compound & space group & case & method & result \\
\hline
beta-Ga2O3 & - & (Al_Ga + Be_Ga) complex & HSE06 & binding energy Eb (positive means attraction) for Fermi level at the host's own trapped hole's level 0.01 eV; binding energy Eb (positive means attraction) for Fermi level in the middle of the gap -0.02 eV; binding energy Eb (positive means attraction) for Fermi level at the conduction band minimum -0.02 eV; binding energy Eb (positive means attraction) for neutral defects -0.01 eV \\
(0001) Sc4RuCu2Ga surface & R-3m, no. 166 & outermost layer a half layer of Ga, subsurface Sc & r²SCAN & azimuthally averaged tensile surface stress 1.4 N/m \\
(210) ordered In0.75Ga0.25P surface & P-43m, no. 215 & outermost layer P, subsurface 2 In, from the bulk band edges & r²SCAN & VBM depth below vacuum 5.07 eV \\
Y2OS2 & P21/c & (100) surface, ending in S over Y, from the bulk band edges & r²SCAN & VBM depth below vacuum 5.29 eV \\